DFT results

1. GdFeIr (Imma): DFT (PBE) total magnetic moment per atom 1.6 μB/atom
2. Sr2MnWO6 (P21/c): DFT (PBEsol) total magnetic moment per atom 0.0 μB/atom
3. K3CoF6 (P-1): r2SCAN+U enthalpy of formation -2.7 eV/atom
4. C5H7S2Cl (P21/m), window: 350 800: r2SCAN+D4 frequency of the most intense Raman mode in the 350–800 cm⁻¹ range 515 1/cm, Raman efficiency of the most intense line between 350 and 800 cm⁻¹ 1068.0 10⁻⁹ per cm and steradian, total Raman scattering efficiency in the 350–800 cm⁻¹ range (excluding LO modes) 1517.8 10⁻⁹ per cm and steradian, area of the most intense Raman band in the 350–800 cm⁻¹ range as a percentage of the full-spectrum area 22 %, highest Γ-point phonon frequency without LO–TO splitting 3178 1/cm
5. delafossite AuAlO2 (R-3m): r2SCANh calculated smallest direct gap 2.74 eV, crystallographic density Dx 9.61 g/cm3, E_hull (compound itself excluded from the hull) 14 meV per atom
6. Ba2OsO5 (P4/mmm): DFT (r2SCAN) crystallographic density Dx 6.68 g/cm3, E_coh per atom 5.51 eV/atom
7. LiNO2 (Imm2): hybrid DFT (HSE06) enthalpy of formation -0.9 eV/atom; vs measured: LiNO2 (phase not stated): formation enthalpy -372.4 kJ/mol (298 K)
8. CsFeF5 (Immm): r2SCAN+U enthalpy of formation -2.5 eV/atom
9. BaZn2P2 (I4/mmm): LAK enthalpy of formation -0.8 eV/atom
10. Zr2CoAl3 (R-3m): DFT (r2SCAN) bulk modulus B0 125 GPa
11. IrVO4 (Pc): DFT (r2SCAN) enthalpy of formation -1.8 eV/atom
12. NbNS4 (P-1): r2SCAN+rVV10 calculated band gap 1.1 eV
13. GdTaGe (P4/nmm): DFT (r2SCAN) maximum local magnetic moment 7.28 μ_B, μ0M 1.40 T, modulus of the electron spin polarization P(EF) 38 %, E(lowest non-FM order) − E(FM) 14 meV per magnetic atom
14. Li2Ba2TeO6 (R-3m): hybrid DFT (HSE06) calculated band gap 4.8 eV
15. K3NiO2(O2)2 (C2/c): DFT (r2SCAN) calculated smallest direct gap 0.40 eV
16. perovskite BaHfS3: hybrid DFT (HSE06) calculated band gap 2.1 eV